The reaction AsH3(g) → AsH2* + H* (dissociative adsorption) at the two atoms of one dimer (bare Si and bare Si) on clean Si(001)-2×1 at an in-plane strain of −3.0% (2.22 nm² cell) was studied in transition-state theory on RPBE//r2SCAN+rVV10 (remark: r2SCAN+rVV10 missed its lab check on barriers), where its log rate (base 10, s⁻¹ per free site) with the gas at 1 Torr as the initial state, at 400 °C equals 0.7, its log rate (base 10, s⁻¹ per free site) with the gas at 1 Torr as the initial state, at 600 °C equals 1.1, its log rate (base 10, s⁻¹ per free site) with the gas at 1 Torr as the initial state, at 800 °C equals 1.4, its log rate (base 10, s⁻¹ per free site) with the gas at 1 Torr as the initial state, at 1000 °C equals 1.7, its log10 of the rate constant in s⁻¹ from the adsorbed state at 400 °C equals 8.8 and its log10 of the rate constant in s⁻¹ from the adsorbed state at 600 °C equals 9.7. Within transition-state theory on ωB97M-V//r2SCAN+rVV10 with a CCSD(T) cluster correction, the ligand transfer F* + SiCl3(CH3) → Cl* + SiFCl2(CH3), which hands Cl to a top Si atom (originally bonded to 3 O and 1 F) on (101) surface of α-cristobalite SiO2 with 4.9 F/nm² (1.63 nm² cell) (remark: r2SCAN+rVV10 missed its lab check on barriers) is found to have a lg(r/s⁻¹) per free surface site at 150 °C, starting from the gas at a pressure of 1 Torr of -22.4, a lg(r/s⁻¹) per free surface site at 250 °C, starting from the gas at a pressure of 1 Torr of -18.0, a lg(r/s⁻¹) per free surface site at 350 °C, starting from the gas at a pressure of 1 Torr of -15.0, a log10 of the rate constant (s⁻¹) from the adsorbed state at 150 °C of -15.1, a log10 of the rate constant (s⁻¹) from the adsorbed state at 250 °C of -10.0 and a log10 of the rate constant (s⁻¹) from the adsorbed state at 350 °C of -6.5. Within transition-state theory on HSE06-D3(BJ)//r2SCAN+rVV10 with a ωB97M-V cluster correction, the etch step (*Ge)(*GeH)2GeH + H2O(g) → (*Ge)(*GeH)2Ge(OH) + H2(g) (H2O replacing H) on hydrogen-terminated germanium (110) with one Ge-H bond per top-layer atom (1.36 nm² cell) (remark: r2SCAN+rVV10 missed its lab check on barriers) is found to have a log10 of the rate of passage through the TS in s⁻¹ per free site from the gas-phase reactant at 1 Torr and 25 °C of -27.8, a log10 of the rate of passage through the TS in s⁻¹ per free site from the gas-phase reactant at 1 Torr and 250 °C of -14.8, a log10 of the rate of passage through the TS in s⁻¹ per free site from the gas-phase reactant at 1 Torr and 600 °C of -7.7 and a log10 of the rate constant in s⁻¹ for reaction from the adsorbed state at 25 °C of -21.2. The reaction AsH3(g) → AsH2* + H* (dissociative adsorption) at the two atoms of one dimer (bare Ge and bare Ge) on clean Si(001)-2×1, with its top layer of Ge (2.36 nm² cell) was studied in transition-state theory on RPBE//r2SCAN+rVV10 (remark: r2SCAN+rVV10 missed its lab check on barriers), where its log rate (base 10, s⁻¹ per free site) with the gas at 1 Torr as the initial state, at 400 °C equals -1.7, its log rate (base 10, s⁻¹ per free site) with the gas at 1 Torr as the initial state, at 600 °C equals -0.7, its log rate (base 10, s⁻¹ per free site) with the gas at 1 Torr as the initial state, at 800 °C equals 0.0 and its log rate (base 10, s⁻¹ per free site) with the gas at 1 Torr as the initial state, at 1000 °C equals 0.5.